Relaxed structures from a DFT study of an ordered monolayer of the thiol C10H5F17S (R-SH → RS* + ½ H2, R = 1H,1H,2H,2H-perfluorodecyl) on bare Ir(111)

They can include metastable forms, forms that only their symmetry keeps from distorting, and reference structures, such as a clean host or a free molecule. Many lattices were held, and may come from another functional. Learned potentials proposed many of the starting structures, and made any amorphous part.

A slab (20 C, 34 F, 8 H, 40 Ir and 2 S atoms), relaxed in rev-vdW-DF2 with the first 20 atoms held:
104
Lattice="1.3555 11.7386 0 -5.4218 0 0 0 0 42" pbc="T T F"
Ir -2.711 1.565 1
Ir 0 1.565 1
Ir -4.066 3.913 1
Ir -1.355 3.913 1
Ir -2.711 6.261 1
Ir 0 6.261 1
Ir -4.066 8.608 1
Ir -1.355 8.608 1
Ir -2.711 10.956 1
Ir 0 10.956 1
Ir -4.066 0.782 3.213
Ir -1.355 0.782 3.213
Ir -2.711 3.13 3.213
Ir 0 3.13 3.213
Ir -4.066 5.478 3.213
Ir -1.355 5.478 3.213
Ir -2.711 7.826 3.213
Ir 0 7.826 3.213
Ir -4.066 10.173 3.213
Ir -1.355 10.173 3.213
Ir -4.063 2.344 5.42
Ir -1.36 2.339 5.428
Ir -2.714 4.695 5.411
Ir 0 4.703 5.437
Ir -4.066 7.048 5.426
Ir -1.351 7.04 5.423
Ir 0.002 9.385 5.424
Ir -4.064 11.731 5.422
Ir -1.359 11.735 5.427
Ir -2.719 9.392 5.466
Ir -0.029 1.598 7.586
Ir -4.06 3.916 7.616
Ir -1.361 3.917 7.62
Ir -2.669 6.226 7.608
Ir -1.377 8.619 7.597
Ir 0.034 10.941 7.614
Ir -2.705 1.587 7.699
Ir 0.009 6.237 7.706
Ir -4.071 8.615 7.723
Ir -2.713 10.956 7.719
S -3.246 0.368 9.61
S -4.57 7.289 9.612
H 0.015 1.503 9.979
H -1.328 8.356 10.002
H -3.626 3.214 10.458
C -4.535 1.245 10.615
C -0.538 7.926 10.652
H 0.409 9.829 11.069
C -3.893 2.479 11.24
H -0.945 7.038 11.164
H -4.852 0.513 11.374
F -0.425 3.82 11.576
C 0.021 8.956 11.622
H -2.965 2.197 11.764
F -2.012 10.181 11.946
C -4.82 3.162 12.234
H 0.856 8.531 12.208
F -3.642 5.22 12.295
C -1.034 9.44 12.596
F 0.003 2.234 13.063
C -4.058 4.204 13.123
F -1.684 8.379 13.189
F 0.503 11.161 13.171
F -2.949 3.575 13.623
C -0.424 10.316 13.731
F -3.002 0.614 13.833
F -0.516 5.49 13.846
C -4.846 4.819 14.333
F -3.679 6.89 14.415
C -1.432 11.199 14.541
F 0.223 9.46 14.577
F -2.615 10.536 14.659
F 0.157 3.795 15.127
C -4.014 5.828 15.208
F -2.87 5.209 15.627
F -2.118 2.187 16.034
C -0.923 11.551 15.986
F 0.438 11.639 15.969
F -0.299 7.255 16.086
F -4.14 1.29 16.235
C 0.671 6.382 16.488
C -2.827 1.155 16.576
F -3.006 7.998 16.774
F -1.3 10.528 16.805
F 0.08 5.358 17.161
C -3.778 7.122 17.482
C -2.708 1.218 18.144
F -3.809 3.331 18.056
F -2.968 6.195 18.074
F 0.39 9.056 18.078
F -1.508 0.687 18.523
F -1.626 3.315 18.489
C -4.504 7.922 18.615
F -3.714 0.467 18.682
C -2.807 2.672 18.711
F -0.091 7.165 19.139
F -2.49 9.011 19.336
C -3.58 8.359 19.8
C -3.115 2.758 20.24
F -4.38 2.366 20.504
F -3.184 7.298 20.532
F -2.973 4.042 20.639
F -4.278 9.197 20.6
F -2.254 1.984 20.939

A slab (20 C, 34 F, 8 H, 40 Ir and 2 S atoms), relaxed in rev-vdW-DF2 with the first 20 atoms held:
104
Lattice="1.3555 11.7386 0 -5.4218 0 0 0 0 42" pbc="T T F"
Ir -2.711 1.565 1
Ir 0 1.565 1
Ir -4.066 3.913 1
Ir -1.355 3.913 1
Ir -2.711 6.261 1
Ir 0 6.261 1
Ir -4.066 8.608 1
Ir -1.355 8.608 1
Ir -2.711 10.956 1
Ir 0 10.956 1
Ir -4.066 0.782 3.213
Ir -1.355 0.782 3.213
Ir -2.711 3.13 3.213
Ir 0 3.13 3.213
Ir -4.066 5.478 3.213
Ir -1.355 5.478 3.213
Ir -2.711 7.826 3.213
Ir 0 7.826 3.213
Ir -4.066 10.173 3.213
Ir -1.355 10.173 3.213
Ir -5.414 0.009 5.423
Ir -2.708 0.007 5.43
Ir -1.358 2.343 5.433
Ir -2.717 4.7 5.435
Ir -0.001 4.687 5.416
Ir -4.061 7.044 5.42
Ir -1.36 7.04 5.407
Ir -2.712 9.386 5.426
Ir 0.011 9.383 5.426
Ir -4.063 2.335 5.46
Ir -4.069 3.915 7.614
Ir -1.359 3.962 7.616
Ir -0.033 6.236 7.592
Ir -1.329 8.626 7.596
Ir 0.003 10.907 7.588
Ir -2.711 10.954 7.617
Ir -2.725 1.551 7.731
Ir 0.006 1.578 7.718
Ir -2.727 6.247 7.709
Ir -4.076 8.613 7.716
S -1.351 1.724 9.631
S -3.228 7.527 9.609
H 0.083 11.022 9.843
H 0.041 6.379 9.997
C -1.157 0.136 10.551
H -3.557 4.735 10.56
C -4.522 6.68 10.63
H -0.113 0.134 10.899
C -3.865 5.486 11.31
H -3.178 0.149 11.372
H 0.563 7.442 11.35
F -1.326 9.433 11.477
C -2.138 0.006 11.71
F -0.368 4.097 11.663
H -2.959 5.809 11.854
C -4.795 4.817 12.304
F 0.652 9.943 12.333
C -0.671 10.341 12.293
H -1.926 0.748 12.495
F -3.296 2.984 12.476
F -0.006 5.758 13.091
C -4.03 3.85 13.252
F 0.125 1.852 13.56
F -2.027 7.955 13.658
C -1.257 10.213 13.731
F -2.558 10.634 13.675
F -3.154 4.614 13.973
C -4.915 2.985 14.231
F 0.084 8.329 14.27
C -1.199 8.784 14.369
F -0.561 11.07 14.543
F -0.615 3.673 14.577
F -2.948 2.066 15.197
C -4.159 2.602 15.55
F -5.198 0.461 15.802
F -0.759 6.483 15.949
F -2.968 6.743 15.925
C -1.62 8.715 15.88
F -2.802 9.377 16.043
F -3.968 3.756 16.249
C -1.794 7.244 16.411
C -4.885 1.589 16.499
F -0.657 9.334 16.626
F -0.617 2.175 16.936
F -3.057 0.293 17.307
C -4.019 1.159 17.745
F -1.686 4.752 17.759
C -1.828 7.137 17.974
F -3.409 2.254 18.285
F 1.179 11.2 18.331
F -3.638 5.633 18.354
C -2.287 5.732 18.496
F -0.579 7.392 18.464
F -2.693 8.078 18.454
C -4.844 0.462 18.878
F -0.251 1.38 19.455
F -1.835 10.585 19.576
C -1.947 5.462 20
C -2.631 11.577 20.029
F -0.626 5.248 20.167
F -2.616 4.359 20.404
F -3.219 0.785 20.615
F -2.328 6.509 20.766
F -3.474 11.065 20.954

A slab (20 C, 34 F, 8 H, 40 Ir and 2 S atoms), relaxed in rev-vdW-DF2 with the first 20 atoms held:
104
Lattice="-8.1328 -4.6954 0 1.3555 -7.0432 0 0 0 42" pbc="T T F"
Ir -6.777 -10.174 1
Ir -5.422 -7.826 1
Ir -2.711 -7.826 1
Ir -6.777 -5.478 1
Ir -4.066 -5.478 1
Ir -1.355 -5.478 1
Ir -5.422 -3.13 1
Ir -2.711 -3.13 1
Ir 0 -3.13 1
Ir -1.355 -0.783 1
Ir -6.777 -8.608 3.213
Ir -4.066 -8.608 3.213
Ir -5.422 -6.261 3.213
Ir -2.711 -6.261 3.213
Ir 0 -6.261 3.213
Ir -6.777 -3.913 3.213
Ir -4.066 -3.913 3.213
Ir -1.355 -3.913 3.213
Ir -2.711 -1.565 3.213
Ir 0 -1.565 3.213
Ir -5.418 -9.389 5.415
Ir -6.774 -7.042 5.418
Ir -1.365 -7.042 5.409
Ir 1.354 -7.035 5.437
Ir -5.417 -4.703 5.423
Ir -2.715 -4.699 5.418
Ir 0.008 -4.699 5.422
Ir -1.363 -2.355 5.431
Ir -4.062 -2.35 5.423
Ir -4.082 -7.039 5.475
Ir -2.696 -7.827 7.623
Ir -0.008 -7.822 7.621
Ir -6.79 -5.477 7.623
Ir -1.324 -5.509 7.603
Ir -5.414 -3.13 7.58
Ir -0.029 -3.106 7.591
Ir -6.772 -10.191 7.699
Ir -5.437 -7.803 7.724
Ir -4.072 -5.484 7.723
Ir -2.701 -3.107 7.725
S -5.979 -9.1 9.605
S -3.114 -4.436 9.591
H -0.044 -3.412 10.167
H -0.494 -5.809 10.407
H -5.052 -3.123 10.366
C 0.712 -4.014 10.7
C -4.322 -3.79 10.844
H -5.818 -5.371 10.913
C 0.183 -5.372 11.163
H 1.024 -6.074 11.288
H -7.001 -8.127 11.533
H -4.225 -5.834 11.545
C -4.958 -5.012 11.506
H -3.696 -3.214 11.545
F -2.161 -7.031 12.361
C -0.516 -5.304 12.5
F -1.625 -4.478 12.457
F -0.052 -7.644 12.619
C -5.408 -4.763 12.936
C -0.985 -6.718 13.002
F -6.432 -3.832 12.983
F -7.144 -6.369 13.076
F -5.058 -7.092 13.253
F 0.334 -4.768 13.442
C -5.915 -6.083 13.616
F -4.373 -4.255 13.69
C -1.18 -6.828 14.55
F -2.442 -2.167 14.485
F -3.087 -8.262 14.606
F -1.989 -5.799 14.939
C -1.797 -8.186 15.044
F 0.044 -6.686 15.136
F -6.033 -8.466 15.244
C -6.026 -6.083 15.181
F 0.14 -2.716 15.365
F -6.762 -4.998 15.559
F -4.768 -5.967 15.694
C -6.689 -7.387 15.766
C -1.785 -8.35 16.608
F -3.113 -3.687 16.584
F -3.739 -9.732 16.702
F -1.849 -1.288 17.044
F -2.45 -7.286 17.148
C -3.797 -2.636 17.125
C -6.66 -7.514 17.332
F -6.589 -9.906 17.372
F -0.453 -4.243 17.442
F -5.365 -7.463 17.757
C -7.293 -8.85 17.876
F -7.342 -6.454 17.855
F -3.723 -5.2 18.737
C -3.79 -2.795 18.685
F -5.702 -4.25 18.833
F -2.507 -2.743 19.144
F -3.145 -8.817 19.243
C -4.408 -4.135 19.204
C -7.292 -8.981 19.438
F 0.897 -6.695 19.541
F -1.078 -5.733 19.619
F -6.007 -8.924 19.893
C 0.218 -5.616 19.985
F 0.134 -3.253 19.98
F -4.344 -4.137 20.554
F 0.285 -5.587 21.335

A slab (10 C, 17 F, 4 H, 24 Ir and 1 S atoms), relaxed in rev-vdW-DF2 with the first 12 atoms held:
56
Lattice="-1.3555 7.0432 0 -5.4218 0 0 0 0 42" pbc="T T F"
Ir -5.422 1.565 1
Ir -2.711 1.565 1
Ir -4.066 3.913 1
Ir -1.355 3.913 1
Ir -5.422 6.261 1
Ir -2.711 6.261 1
Ir -4.066 0.782 3.213
Ir -1.355 0.782 3.213
Ir -5.422 3.13 3.213
Ir -2.711 3.13 3.213
Ir -4.066 5.478 3.213
Ir -1.355 5.478 3.213
Ir -1.359 2.347 5.414
Ir -4.067 2.36 5.444
Ir -5.422 4.699 5.415
Ir -2.717 4.7 5.426
Ir -4.069 7.039 5.421
Ir -1.364 7.035 5.434
Ir -5.431 1.559 7.616
Ir -2.707 1.565 7.614
Ir -1.324 3.879 7.59
Ir -5.45 6.284 7.597
Ir -4.063 3.897 7.701
Ir -2.693 6.266 7.719
S -3.559 5.183 9.609
H -1.513 3.852 9.98
H -3.618 2.481 10.477
C -2.335 4.223 10.624
F -1.355 1.475 11.242
C -3.121 3.081 11.261
H -1.925 4.928 11.364
F -3.779 0.342 11.898
H -3.903 3.481 11.927
C -2.243 2.143 12.064
C -3.102 1.085 12.832
F -1.484 2.841 12.984
F -2.731 6.492 13.067
F -5.026 5.21 13.477
F -4.019 1.776 13.582
C -2.336 0.11 13.79
C -4.609 6.061 14.466
F -1.722 0.847 14.753
F -2.856 4.549 15.027
F -5.703 6.662 15.018
F -5.534 3.463 15.358
C -3.908 5.217 15.591
C -4.852 4.175 16.299
F -3.364 2.313 16.432
F -3.436 6.063 16.55
F -5.751 4.863 17.066
C -4.097 3.153 17.217
F -0.518 1.613 17.343
C -5.026 2.257 18.103
F -3.253 3.825 18.054
F -4.256 1.335 18.726
F -5.666 2.987 19.04

A slab (10 C, 17 F, 4 H, 24 Ir and 1 S atoms), relaxed in rev-vdW-DF2 with the first 12 atoms held:
56
Lattice="-1.3555 7.0432 0 -5.4218 0 0 0 0 42" pbc="T T F"
Ir -5.422 1.565 1
Ir -2.711 1.565 1
Ir -4.066 3.913 1
Ir -1.355 3.913 1
Ir -5.422 6.261 1
Ir -2.711 6.261 1
Ir -4.066 0.782 3.213
Ir -1.355 0.782 3.213
Ir -5.422 3.13 3.213
Ir -2.711 3.13 3.213
Ir -4.066 5.478 3.213
Ir -1.355 5.478 3.213
Ir -4.072 2.347 5.412
Ir -1.356 2.357 5.437
Ir -5.423 4.699 5.422
Ir -2.706 4.694 5.424
Ir -4.075 7.032 5.436
Ir -1.356 7.039 5.422
Ir -5.419 1.57 7.616
Ir -2.718 1.569 7.615
Ir -4.026 3.883 7.601
Ir -2.745 6.287 7.59
Ir -1.345 3.895 7.698
Ir -5.43 6.288 7.72
S -5.931 4.979 9.597
H -2.555 6.238 10.106
H -3.206 3.827 10.334
C -1.911 5.541 10.678
F -1.12 2.617 11.248
C -2.753 4.371 11.183
H -1.434 6.098 11.5
F -3.614 1.648 11.838
H -3.575 4.776 11.797
C -1.984 3.369 12.025
C -2.919 2.367 12.78
F -1.251 0.676 13.047
F -1.209 4.023 12.964
F -4.891 6.467 13.436
F -3.815 3.103 13.509
C -2.202 1.367 13.752
C -3.15 0.297 14.421
F -1.583 2.091 14.723
F -4.26 0.909 14.924
F -2.743 5.874 15.067
F -5.441 4.748 15.34
C -3.831 6.524 15.584
C -4.771 5.47 16.281
F -3.291 3.601 16.409
F -2.061 0.35 16.548
F -5.68 6.151 17.04
C -4 4.458 17.199
F -5.845 2.929 17.397
F -3.131 5.138 18.002
C -4.911 3.583 18.124
F -4.129 2.672 18.747
F -5.527 4.336 19.058

A slab (10 C, 17 F, 4 H, 24 Ir and 1 S atoms), relaxed in rev-vdW-DF2 with the first 12 atoms held:
56
Lattice="-1.3555 7.0432 0 -5.4218 0 0 0 0 42" pbc="T T F"
Ir -5.422 1.565 1
Ir -2.711 1.565 1
Ir -4.066 3.913 1
Ir -1.355 3.913 1
Ir -5.422 6.261 1
Ir -2.711 6.261 1
Ir -4.066 0.782 3.213
Ir -1.355 0.782 3.213
Ir -5.422 3.13 3.213
Ir -2.711 3.13 3.213
Ir -4.066 5.478 3.213
Ir -1.355 5.478 3.213
Ir -1.352 2.344 5.416
Ir -4.068 2.358 5.432
Ir -5.424 4.702 5.422
Ir -2.72 4.688 5.425
Ir -6.772 7.031 5.429
Ir -4.074 7.038 5.426
Ir -5.423 1.548 7.611
Ir -2.702 1.58 7.615
Ir -1.399 3.878 7.603
Ir -2.677 6.288 7.594
Ir -4.085 3.895 7.693
Ir -5.411 6.288 7.718
S -4.979 4.95 9.582
H -2.834 6.005 10.148
H -2.448 3.573 10.535
C -3.584 5.424 10.716
F -4.703 2.562 11.24
C -2.926 4.182 11.322
H -4.036 6.07 11.483
H -2.134 4.511 12.018
C -3.891 3.292 12.091
F -2.221 1.611 12.275
F -4.468 0.304 12.666
F -4.73 4.061 12.877
C -3.171 2.267 13.021
C -4.11 1.177 13.661
F -2.532 2.972 14.002
F -5.236 1.779 14.143
F -3.735 6.725 14.34
F -6.394 5.595 14.523
C -3.471 0.35 14.833
C -5.797 6.346 15.494
F -3.065 1.212 15.806
F -4.431 4.409 15.77
F -6.765 7.027 16.173
C -5.078 5.366 16.496
F -1.732 4.214 16.788
F -4.159 6.057 17.231
F -5.241 2.408 17.408
C -6.067 4.663 17.486
C -5.466 3.438 18.249
F -6.477 5.565 18.421
F -4.306 3.774 18.856
F -0.93 3.037 19.187

A slab (10 C, 17 F, 4 H, 28 Ir and 1 S atoms), relaxed in rev-vdW-DF2 with the first 14 atoms held:
60
Lattice="-5.4218 -4.6954 0 1.3555 -7.0432 0 0 0 42" pbc="T T F"
Ir -4.066 -10.174 1
Ir -2.711 -7.826 1
Ir 0 -7.826 1
Ir -4.066 -5.478 1
Ir -1.355 -5.478 1
Ir -2.711 -3.13 1
Ir 0 -3.13 1
Ir -4.066 -8.608 3.213
Ir -1.355 -8.608 3.213
Ir -2.711 -6.261 3.213
Ir 0 -6.261 3.213
Ir -4.066 -3.913 3.213
Ir -1.355 -3.913 3.213
Ir 0 -1.565 3.213
Ir -2.702 -9.395 5.425
Ir -4.069 -7.034 5.438
Ir -1.357 -7.046 5.415
Ir -5.416 -4.703 5.429
Ir -2.718 -4.699 5.421
Ir 0.002 -4.696 5.413
Ir -1.369 -2.359 5.436
Ir -4.103 -10.148 7.589
Ir -2.712 -7.821 7.619
Ir -0.024 -7.838 7.618
Ir -1.318 -5.499 7.609
Ir 0.007 -3.122 7.62
Ir -4.076 -5.492 7.718
Ir -2.704 -3.125 7.729
S -3.26 -4.408 9.622
H -3.644 -9.794 10.114
H 0.588 -7.335 10.135
C -3.229 -10.662 10.656
C 1.104 -6.962 11.043
F -1.832 -7.451 11.142
F -0.413 -5.143 11.334
H -2.681 -10.298 11.541
H -5.26 -5.483 11.579
C 0.082 -6.284 11.936
C -1.137 -7.191 12.297
F -4.112 -7.669 12.577
F -0.643 -8.38 12.772
F -2.624 -5.417 12.87
F 0.685 -5.89 13.116
C -2.133 -6.6 13.359
C -3.356 -7.524 13.709
F -2.883 -8.744 14.091
F -0.794 -3.464 14.128
F -4.771 -5.76 14.45
F -1.444 -6.355 14.508
C -4.276 -6.966 14.859
C -0.059 -3.201 15.248
F 0.442 -4.371 15.742
F -2.993 -3.804 15.678
F -1.56 -1.432 15.853
F -3.52 -6.787 15.979
C -1.019 -2.591 16.329
C -2.213 -3.514 16.744
F -1.775 -4.665 17.296
F -0.308 -2.316 17.461
F -2.962 -2.852 17.655

A slab (10 C, 17 F, 4 H, 28 Ir and 1 S atoms), relaxed in rev-vdW-DF2 with the first 14 atoms held:
60
Lattice="-5.4218 -4.6954 0 1.3555 -7.0432 0 0 0 42" pbc="T T F"
Ir -4.066 -10.174 1
Ir -2.711 -7.826 1
Ir 0 -7.826 1
Ir -4.066 -5.478 1
Ir -1.355 -5.478 1
Ir -2.711 -3.13 1
Ir 0 -3.13 1
Ir -4.066 -8.608 3.213
Ir -1.355 -8.608 3.213
Ir -2.711 -6.261 3.213
Ir 0 -6.261 3.213
Ir -4.066 -3.913 3.213
Ir -1.355 -3.913 3.213
Ir 0 -1.565 3.213
Ir -2.704 -9.394 5.423
Ir -4.069 -7.034 5.438
Ir -1.355 -7.046 5.413
Ir -5.415 -4.707 5.432
Ir -2.718 -4.698 5.421
Ir 0.003 -4.697 5.414
Ir -1.369 -2.359 5.435
Ir -4.105 -10.151 7.587
Ir -2.712 -7.821 7.621
Ir -0.024 -7.839 7.62
Ir -1.318 -5.499 7.607
Ir 0.006 -3.118 7.616
Ir -4.064 -5.492 7.721
Ir -2.708 -3.12 7.73
S -3.26 -4.37 9.63
H -4.214 -10.657 9.867
C -3.355 -10.752 10.563
H -2.736 -8.661 10.558
F 0.121 -3.915 10.884
C -3.091 -9.427 11.271
H -4.951 -4.511 11.276
C -4.401 -8.947 11.878
H -2.34 -9.535 12.072
F -3.518 -6.756 12.191
F -0.712 -1.714 12.176
F 0.437 -5.267 12.611
C -4.261 -7.72 12.828
C -0.203 -2.374 13.264
F -1.078 -3.361 13.616
F -0.832 -7.372 13.843
F -3.569 -8.135 13.932
F -4.729 -5.012 14.031
C -0.104 -1.347 14.451
C -0.144 -7.835 14.926
F -2 -5.462 15.303
F -0.835 -8.879 15.475
F -4.944 -6.639 15.528
F 0.693 -5.665 15.512
C -0.07 -6.686 15.997
C -1.468 -6.093 16.39
F -2.303 -7.1 16.775
F 0.524 -7.184 17.122
F -0.584 -4.038 17.282
C -1.436 -5.05 17.557
F -2.681 -4.539 17.7
F -1.072 -5.63 18.719

A slab (10 C, 17 F, 4 H, 28 Ir and 1 S atoms), relaxed in rev-vdW-DF2 with the first 14 atoms held:
60
Lattice="-5.4218 -4.6954 0 1.3555 -7.0432 0 0 0 42" pbc="T T F"
Ir -4.066 -10.174 1
Ir -2.711 -7.826 1
Ir 0 -7.826 1
Ir -4.066 -5.478 1
Ir -1.355 -5.478 1
Ir -2.711 -3.13 1
Ir 0 -3.13 1
Ir -4.066 -8.608 3.213
Ir -1.355 -8.608 3.213
Ir -2.711 -6.261 3.213
Ir 0 -6.261 3.213
Ir -4.066 -3.913 3.213
Ir -1.355 -3.913 3.213
Ir 0 -1.565 3.213
Ir -2.708 -9.391 5.41
Ir -4.079 -7.052 5.433
Ir -1.359 -7.031 5.443
Ir -2.706 -4.7 5.428
Ir -0.011 -4.697 5.426
Ir -1.35 -2.349 5.422
Ir 0.001 -0.004 5.415
Ir -4.03 -10.198 7.596
Ir -2.699 -7.82 7.618
Ir 0.004 -7.821 7.621
Ir -4.089 -5.497 7.621
Ir -2.749 -3.111 7.603
Ir -1.356 -5.494 7.724
Ir 0.016 -3.132 7.722
S -0.854 -4.187 9.619
H -3.35 -8.32 10.146
H 0.858 -5.853 10.158
C 0.454 -4.971 10.682
C -3.87 -8.677 11.057
F -0.943 -8.186 11.157
F -3.717 -3.457 11.358
H -4.276 -7.798 11.583
H -0.108 -5.307 11.57
C -2.855 -9.355 11.955
C -1.634 -8.449 12.314
F -0.01 -0.928 12.598
F -2.127 -7.261 12.791
F -1.493 -3.176 12.868
F -3.461 -9.744 13.135
C -1.99 -2.001 13.37
C -0.77 -1.075 13.728
F 0.11 -6.899 14.11
F -3.332 -5.144 14.152
F -1.321 -9.306 14.516
F -4.786 -7.54 14.474
C 0.145 -1.635 14.88
C -4.069 -5.406 15.271
F -1.138 -4.804 15.698
F -4.567 -4.235 15.766
F -2.574 -7.18 15.875
F -0.614 -1.811 16
C -3.11 -6.02 16.352
C -1.911 -5.102 16.766
F -2.344 -3.956 17.332
F -3.82 -6.292 17.484
F -1.157 -5.772 17.667
